DFT results

compound; symmetry; theory; E_f [eV atom⁻¹]
WSi2N4; No. 194; r2SCAN; -1.08
Mg3Pd4Si; No. 123; r2SCAN; -0.64